compound; space group; theory; surface energy [J/m²]
Mn2RuAl3(001) slab; Pmma, orthorhombic; r2SCAN meta-GGA; 1.75
Cs2SiP2(010) slab; Ibam, orthorhombic; r2SCAN meta-GGA; 0.13